Simulation summary

S9Sb8 (R-3m), -2.4% uniaxial deformation along [1-100] | r2SCAN+D3(BJ) | volume: 25.0 Å³ per atom
Al4CoIr2Ni (P4mm) | rVV10 | net moment: 0.08 μB per atom
AlIn3N5Y (R3m) | SevenNet-0 (machine-learned potential) | bulk modulus: 118 GPa
carbon disulphide (R-3m) | HSE06+D3 (remark: doubtful) | mean electron mass: 1.30 electron masses
Co3Mn5Ni6 (Cm) | GGA-PBEsol (remark: doubtful) | density of states within about 0.4 eV of the Fermi level: 1.456 states/eV per atom | spin polarisation near the Fermi level: -5.13 % | largest spin moment on one atom: 1.567 μB
TaTi (P4/nmm), biaxially strained by +3% in the (100) plane, cell otherwise fixed | EAM (force field) | energy relative to the unstrained cell: 28.05 meV/atom | mean in-plane stress, positive in tension: 7.886 GPa
AuCoNi2Pd4 (P4mm) | EAM (force field) | bulk modulus: 170 GPa
AuBa2P (R3m) | HSE | volume: 37.6 Å³ per atom